DFT results

With DFT (r2SCAN), we obtain for BaMg3GeN4 (space group I4/m) a net spin moment of 0.00 μB/atom.

Calculations on Na2Ga2SiSe6 (space group I4/mcm) with r²SCAN+rVV10 yield a net spin moment of 0.00 μB/atom.

With DFT (r2SCAN), we obtain for Ni6PtSb (space group Fm-3m) a net spin moment of 0.46 μB/atom.

With DFT (r2SCAN), we obtain for CsSc4SnO2Te2 (space group Amm2) a net spin moment of 0.00 μB/atom.

With r²SCAN+rVV10, we obtain for TlBa2F5 (space group R3m) a net spin moment of 0.00 μB/atom.

Experiment gives MnCoSn (Ni2In type, P63/mmc) a saturation moment per atom of 0.7 μB. Calculations on MnCoSn (space group P4/nmm) with DFT (r2SCAN) (remark: the magnetic order is undecided) yield a net spin moment of 1.62 μB/atom.

Calculations on KNbN2 (space group P212121) with DFT (r2SCAN) yield a net spin moment of 0.00 μB/atom.

With hybrid DFT (HSE06), we obtain for K15Ga7Al8O27(NH)(OH)F3 (space group P1) a net spin moment of 0.00 μB/atom.

With r²SCAN+rVV10, we obtain for Tl2LaCl5 (space group Pnma) a net spin moment of 0.00 μB/atom.

With DFT (r2SCAN), we obtain for BaHfSeS2 (space group Pnma) a net spin moment of 0.00 μB/atom.

Calculations on Nb3P2N2 (space group P-6m2) with DFT (r2SCAN) yield a net spin moment of 0.00 μB/atom.

Calculations on AgIn31P31I (space group R3m) with r²SCAN+rVV10 yield a net spin moment of 0.00 μB/atom.

With DFT (r2SCAN), we obtain for Ta3Ru (space group Immm) a net spin moment of 0.00 μB/atom.

With hybrid DFT (HSE06), we obtain for CaUO4 (space group R-3m) a net spin moment of 0.00 μB/atom.

Calculations on CsRbPdGe2 (space group P-1) with r²SCAN+rVV10 yield a net spin moment of 0.00 μB/atom.

Calculations on ZnAlPSe (space group Pmn21) with r²SCAN+rVV10 yield a net spin moment of 0.00 μB/atom.